Compound	Case	Functional	Remark	ΔBE (C 1s, same atom, with defect minus without) [eV]
4H-SiC(0001)/Al2O3 interface structure	C atom (bonded to 1 H at 1.11 Å and 3 Si at 1.93 to 1.94 Å; bonded to the added H; 3.9 Å into the 4H-SiC from the interface at the Si face (0001) of 4H-SiC) at interstitial H (charge +1; 4.6 Å into the 4H-SiC from the interface at the Si face (0001) of 4H-SiC) in a stack	r2SCAN ΔSCF on HSE06 geometries	atoms' shifts narrowly missed their lab check; one small model of the interface	1.50